Calculated properties

compound; space group; case; method; remark; result
CsRbPdS2; Imm2; neutral Li interstitial, 35-atom cell, from the pure elements; HSE06; doubtful: it includes the strain energy of another functional's geometry; defect formation energy 0.93 eV
orthorhombic Y2Rh2Zn; Immm; -; LDA; doubtful: it includes the strain energy of another functional's geometry; energy of formation -0.76 eV per atom
tetragonal AgCu3Zn4; P4/mmm; Cu-site Cd (site 3 of 3), 1 in 12; HSE06; -; density of states within about 0.4 eV of the Fermi level 0.211 states/eV per atom
orthorhombic sodium copper trifluoride (100) surface; Pnma; 5.6 Å film; HSE06; -; largest spin moment on one atom 0.824 μB